First-principles data

crystal & system & theory & remark & result \\
\hline
W(110)-(2×1)-O (θ = 1/2, 3-fold hollow sites) & N atom (in C6H18N3Ti; bonded to 2 C and Ti, and to W of the surface) of the adsorbed product of the step Ti(NMe2)4 → Ti(NMe2)3* + NMe2*, adsorbed at a surface density of 0.88 × 10¹⁴ per cm² & r2SCAN ΔSCF on r2SCAN+rVV10 geometries & its lab check passed, but had no case like this; the product may have lower forms & N 1s core-level binding energy (CLBE, Fermi-level reference, aligned to one measured peak) 398.23 eV \\
amorphous SiO2 with 4.1 OH per nm² & N atom (in C6H16N2Zr; bonded to 2 C and Zr; one of 2 alike) of the adsorbed product of the step O-H* + O-Zr(NEtMe)3* → (O)2Zr(NEtMe)2* + HNEtMe (earlier: Zr(NEtMe)4 binds at O-H and loses NEtMe as HNEtMe), coverage 0.69 per nm² & HSE06 ΔSCF on r2SCAN+rVV10 geometries & its lab check passed, but had no case like this; one small patch, and a learned potential made the glass; the surface is metastable, as it has a lower form; the product may have lower forms & N 1s BE (vs. E_vac of the adsorbate-free surface, one-point calibration to experiment) 403.32 eV \\
clean Rh(111) & N atom (in CH3N; bonded to C, and to 3 Rh of the surface) of the adsorbed product of the step NMe2* → NMe* + CH3* (earlier: NMe2 is adsorbed alone), adsorbed at a surface density of 1.01 × 10¹⁴ per cm² & PBEsol ΔSCF on r2SCAN+rVV10 geometries & its lab check passed, but had no case like this; the product may have lower forms & N 1s core-level binding energy (CLBE, Fermi-level reference, aligned to one measured peak) 398.32 eV \\
clean Cu(111) & N atom (bonded to 2 C and Si, and to Cu of the surface) of intact adsorbed SiH3(NEt2), adsorbed at a surface density of 1.14 × 10¹⁴ per cm² & RPBE ΔSCF on r2SCAN+rVV10 geometries & its lab check passed, but had no case like this & N 1s core-level binding energy (CLBE, Fermi-level reference, aligned to one measured peak) 398.76 eV \\
AlN(10-10), with one OH on each top Al and one H on each top N & N atom (in C8H25HfN4; bonded to H, 2 C and Hf) of reacted Hf(NMe2)4 (split into C6H18HfN3 (on O) and C2H7N (with H from the slab, with no bond to the surface)), coverage 1.08 per nm² & HSE06 ΔSCF on r2SCAN+rVV10 geometries & its lab check passed, but had no case like this; the surface is metastable, as it has a lower form; other products may be lower & N 1s BE (vs. E_vac of the adsorbate-free surface, one-point calibration to experiment) 404.26 eV; XPS chemical shift of N 1s from the substrate component 2.37 eV \\
clean β-Si3N4(0001) slab & surface N atom (bonded to 2 Si, and to Al of the adsorbate; 0.4 Å below the adsorbate-free surface's top heavy atom; one of 3 alike) beside reacted AlMe2(OiPr) (split into Al (on N), 2 × CH3 (on Si) and C3H7O (on Si)), adsorbed at a surface density of 0.67 × 10¹⁴ per cm² & r2SCAN ΔSCF on r2SCAN+rVV10 geometries & its lab check passed, but had no case like this; the surface is metastable, as it has a lower form; other products may be lower & N 1s BE (vs. E_vac of the adsorbate-free surface, one-point calibration to experiment) 402.40 eV; XPS chemical shift of N 1s from the substrate component -0.24 eV; initial-state component of the N 1s binding energy shift with respect to the substrate line -0.23 eV; N 1s XPS shift due to final-state effects, measured from the substrate's own peak -0.01 eV \\
bare bixbyite In2O3(111) & N atom (bonded to 2 C and Hf) of intact adsorbed HfCp(NMe2)3, coverage 0.56 per nm² & PBEsol ΔSCF on r2SCAN+rVV10 geometries & its lab check passed, but had no case like this; at best metastable, as a reacted form is lower & N 1s BE (vs. E_vac of the adsorbate-free surface, one-point calibration to experiment) 403.00 eV \\
monoclinic HfO2(-111) hydroxylated to 2.3 bridged and 2.3 terminal OH groups/nm² & N atom (in C6H17HfN3; bonded to 2 C and Hf, and to Hf of the surface; N-C 1.48 Å, N-Hf 2.18 Å, N-surface Hf 2.39 Å) of the adsorbed product of the step O-Hf(NMe2)3* + O → O-Hf(NMe2)2(NMeCH2)* + OH (earlier: Hf(NMe2)4 binds at O-H and loses NMe2 as HNMe2), adsorbed at a surface density of 0.76 × 10¹⁴ per cm² & r2SCAN ΔSCF on r2SCAN+rVV10 geometries & its lab check passed, but had no case like this; the product may have lower forms & N 1s BE (vs. E_vac of the adsorbate-free surface, one-point calibration to experiment) 403.22 eV \\
H-capped Si(110) with H bonded 1:1 to the top-layer Si atoms & N atom (in F2HN, which has no bond to the surface; bonded to H and 2 F; donating an H bond to F) of reacted NF3 (split into F2HN (with H from the slab, with no bond to the surface) and F (on Si)), adsorbed at a surface density of 0.80 × 10¹⁴ per cm² & HSE06 ΔSCF on r2SCAN+rVV10 geometries & other products may be lower; less sure, as electrons probably drifted into a level that the hole pulls down; a charge-transfer final state, so the main line may lie higher & N 1s BE (vs. E_vac of the adsorbate-free surface, one-point calibration to experiment) 408.70 eV \\
amorphous InGaZnO4 with 6.9 OH per nm² & N atom (in C8H20N2OTa; bonded to C and Ta) of the adsorbed product of the step O-Ta(NtBu)(NEt2)2* + H2O → O-Ta(NtBu)(NEt2)(OH)* + HNEt2 (earlier: Ta(NtBu)(NEt2)3 binds at O-H and loses NEt2 as HNEt2), coverage 0.86 per nm² & PBEsol ΔSCF on r2SCAN+rVV10 geometries & its lab check passed, but had no case like this; one small patch, and a learned potential made the glass; the surface is metastable, as it has a lower form; the product may have lower forms & N 1s BE (vs. E_vac of the adsorbate-free surface, one-point calibration to experiment) 401.02 eV \\
bare TiN(100) & surface N atom (bonded to 5 Ti, and to Zr of the adsorbate; 0.1 Å above the adsorbate-free surface's top heavy atom) beside the adsorbed product of the step ZrCp(NMe2)3 → Zr(C5H5)(NMe2)2* + NMe2*, coverage 0.86 per nm² & RPBE ΔSCF on r2SCAN+rVV10 geometries & its lab check passed, but had no case like this; the program warned about the relaxation's electronic state; the product may have lower forms & N 1s core-level binding energy (CLBE, Fermi-level reference, aligned to one measured peak) 397.51 eV; XPS chemical shift of N 1s from the substrate component 0.29 eV \\
pristine GaN(10-10) & surface N atom (bonded to 3 Ga, and to C of the adsorbate; level with the adsorbate-free surface's top heavy atom) beside intact adsorbed RuCp2, adsorbed at a surface density of 1.01 × 10¹⁴ per cm² & PBEsol ΔSCF on r2SCAN+rVV10 geometries & its lab check passed, but had no case like this; partly dissociated, with a bond stretched by over 18% & N 1s BE (vs. E_vac of the adsorbate-free surface, one-point calibration to experiment) 402.47 eV; XPS chemical shift of N 1s from the substrate component 0.39 eV \\
clean Co(0001) & N atom (bonded to N) of intact adsorbed N2, adsorbed at a surface density of 1.19 × 10¹⁴ per cm² & r2SCAN ΔSCF on r2SCAN+rVV10 geometries & - & N 1s core-level binding energy (CLBE, Fermi-level reference, aligned to one measured peak) 398.82 eV \\
O-precovered Ru(0001) (0.25 ML, hcp sites, 2×2) & N atom (bonded to 2 C and Si) of intact adsorbed SiH3(NEt2), adsorbed at a surface density of 0.99 × 10¹⁴ per cm² & PBEsol ΔSCF on r2SCAN+rVV10 geometries & its lab check passed, but had no case like this; at best metastable, as a reacted form is lower; the hole is probably overscreened in this small cell & N 1s core-level binding energy (CLBE, Fermi-level reference, aligned to one measured peak) 398.26 eV \\
clean (-111) face of ZrO2 in the monoclinic phase & N atom (bonded to 2 C and Sn; one of 2 alike) of intact adsorbed Sn(NMe2)4, adsorbed at a surface density of 0.75 × 10¹⁴ per cm² & HSE06 ΔSCF on r2SCAN+rVV10 geometries & its lab check passed, but had no case like this & N 1s BE (vs. E_vac of the adsorbate-free surface, one-point calibration to experiment) 402.34 eV \\
TiN(001)/m-HfO2(010)/TiN(001) stack with 7.5 extra O atoms per nm² & N atom (bonded to 5 Ti at 2.01 to 2.20 Å; 2.9 Å from the defect's centre; 2.5 Å into the electrode from the electrode's outer plane) at interstitial O (2.4 Å into the electrode from the electrode's outer plane) in a stack & LAK ΔSCF on r2SCAN geometries & atoms' shifts narrowly missed their lab check; one small model of the interface; includes a wider rearrangement of the stack & N 1s XPS peak position in binding energy (EF = 0, calibrated to one measured peak) 396.26 eV; N 1s core-electron binding energy (CEBE) minus its mean inside the electrode without the defect -0.73 eV \\
clean c-TaN(100) with a distorted structure & surface N atom (bonded to 5 Ta, and to Mo of the adsorbate; 0.6 Å below the adsorbate-free surface's top heavy atom) beside the adsorbed product of the step MoO2Cl2 → MoO2Cl* + Cl*, adsorbed at a surface density of 0.65 × 10¹⁴ per cm² & RPBE ΔSCF on r2SCAN+rVV10 geometries & its lab check passed, but had no case like this; the thin slab distorts; the surface is metastable, as it has a lower form; the program warned about the relaxation's electronic state; the slab is probably too thin, so it may be 0.4 eV off; the product may have lower forms & N 1s core-level binding energy (CLBE, Fermi-level reference, aligned to one measured peak) 397.56 eV; XPS chemical shift of N 1s from the substrate component -0.89 eV \\
pristine (010) facet of Pnma NiSi (smallest lattice constant b) & N atom (bonded to 2 C and Sn; one of 2 alike) of intact adsorbed Sn(NMe2)4, adsorbed at a surface density of 0.44 × 10¹⁴ per cm² & PBEsol ΔSCF on r2SCAN+rVV10 geometries & its lab check passed, but had no case like this; the thin slab distorts; the surface is metastable, as it has a lower form; at best metastable, as a reacted form is lower & N 1s core-level binding energy (CLBE, Fermi-level reference, aligned to one measured peak) 397.37 eV \\
amorphous Si2N2O with 1.7 NH2, 3.4 OH and 3.4 NH per nm² & surface N atom (bonded to 2 H and Si, and to C of the adsorbate; donating an H bond to N; 0.5 Å below the adsorbate-free surface's top heavy atom) beside intact adsorbed hexafluoroacetylacetone (enol), coverage 0.85 per nm² & PBEsol ΔSCF on r2SCAN+rVV10 geometries & its lab check passed, but had no case like this; one small patch, and a learned potential made the glass; the surface is metastable, as it has a lower form; at best metastable, as a reacted form is lower & N 1s BE (vs. E_vac of the adsorbate-free surface, one-point calibration to experiment) 405.59 eV; XPS chemical shift of N 1s from the substrate component 3.30 eV \\
hydroxylated α-Al2O3(0001) (5.1 terminal OH/nm², 5.1 bridging OH/nm²) & N atom (in C2H8N, which has no bond to the surface; bonded to 2 H and 2 C; donating 2 H bonds to O) of reacted HNMe2 (turned into C2H8N (with H from the slab, with no bond to the surface)), adsorbed at a surface density of 0.73 × 10¹⁴ per cm² & r2SCAN ΔSCF on r2SCAN+rVV10 geometries & other products may be lower & N 1s BE (vs. E_vac of the adsorbate-free surface, one-point calibration to experiment) 407.49 eV \\